Calculated properties

Task: estimate the HSE06 result for Ga3Al4P6As (R3m, No. 160).
Answer: formation enthalpy -0.63 eV atom⁻¹

Task: estimate the PET-OMat-S (machine-learned potential) result for BeCu2SnSe4 (Aem2, No. 39).
Answer: formation enthalpy -0.34 eV atom⁻¹

Q: What does PBEsol give for KMgCuSe2 (P2/c, No. 13)?
A: The formation enthalpy is -0.88 eV atom⁻¹.

Task: estimate the r²SCAN result for TaNbPd (P4/nmm).
Answer: formation enthalpy -0.27 eV atom⁻¹

Task: estimate the HSE06 result for Ta4TiC5 (R-3m).
Answer: formation enthalpy -0.82 eV atom⁻¹

Task: estimate the r²SCAN result for PdAu (Fd-3m, No. 227).
Answer: formation enthalpy -0.07 eV atom⁻¹

Q: What does r2SCAN+SOC give for BaTiP2 (R-3m, No. 166)?
A: The formation enthalpy is -1.10 eV atom⁻¹.

Task: estimate the LDA result for Fe7Si (I4/mmm, No. 139).
Answer: formation enthalpy -0.20 eV atom⁻¹

Task: estimate the HSE06 result for PtAgCu6 (P4/mmm, No. 123).
Answer: formation enthalpy -0.07 eV atom⁻¹

Q: What does MACE-MPA-0 (machine-learned potential) give for AlCu6 (C2/m)?
A: The formation enthalpy is -0.08 eV atom⁻¹.

Task: estimate the PET-MAD-S 1.6 (machine-learned potential) result for Ca2MgAg4In3 (P-4m2, No. 115).
Answer: formation enthalpy -0.29 eV atom⁻¹

Q: What does TM give for Ta2VSiC4 (P3m1, No. 156)?
A: The formation enthalpy is 0.04 eV atom⁻¹.

Task: estimate the PET-MAD-S 1.6 (machine-learned potential) result for Tl2AgSb (Amm2, No. 38).
Answer: formation enthalpy 0.04 eV atom⁻¹

Task: estimate the rSCAN result for Ta2GaGe (P63/mmc, No. 194) (remark: doubtful: it includes the strain energy of another functional's geometry).
Answer: formation enthalpy 0.04 eV atom⁻¹

Task: estimate the r2SCAN+D3(BJ) result for NbS2 (niobium disulfide) (Pa-3, No. 205).
Answer: formation enthalpy -0.87 eV atom⁻¹
In the lab, NbS2 (phase not stated) shows a formation enthalpy of -356 kJ/mol (298.15 K).

Q: What does r²SCAN give for K2SiH6 (potassium hexahydridosilicate) (Fm-3m, No. 225)?
A: The formation enthalpy is -0.25 eV atom⁻¹.

Q: What does HSE06 give for Ga6NSb5 (P3m1, No. 156) (remark: doubtful: it includes the strain energy of another functional's geometry)?
A: The formation enthalpy is -0.02 eV atom⁻¹.

Q: What does PBEsol give for SnMnS3 (P21/m, No. 11)?
A: The formation enthalpy is -0.46 eV atom⁻¹.

Task: estimate the N12 result for CaY2Pt3 (P4/mmm, No. 123).
Answer: formation enthalpy -1.00 eV atom⁻¹

Task: estimate the PET-OMat-S (machine-learned potential) result for MgMnIn4Se8 (R3m, No. 160) (remark: not the ground state).
Answer: formation enthalpy -0.60 eV atom⁻¹

Task: estimate the AM05 result for BaYLiS3 (P21/m) (remark: doubtful: it includes the strain energy of another functional's geometry).
Answer: formation enthalpy -1.90 eV atom⁻¹

Task: estimate the SevenNet-l3i5 (machine-learned potential) result for Li2UO4 (lithium uranate) (Cmmm, No. 65).
Answer: formation enthalpy -2.65 eV atom⁻¹
In the lab, Li2UO4 (α, Pnma) shows a formation enthalpy of -463.31 kcal/mol (298 K, solution-reaction calorimetry).

Task: estimate the HSE06 result for Sr2UCoO6 (Fm-3m, No. 225).
Answer: formation enthalpy -2.73 eV atom⁻¹

Q: What does SevenNet-0 (machine-learned potential) give for Zr5Ni2Pt (P-4m2)?
A: The formation enthalpy is -0.30 eV atom⁻¹.